Calculated properties

We ran HISS on interstitial N (N$_\text{i}$) in 3C-SiC (F$\bar{4}$3m) (spin magnetic moments of 1 and 0 μB in charge states +2 and +1, respectively) (remark: the spin is unsure; this method missed its lab check) and found that its transition level above valence band (+2/+1) is 0.56 eV and its transition level below conduction band (+2/+1) is 2.19 eV.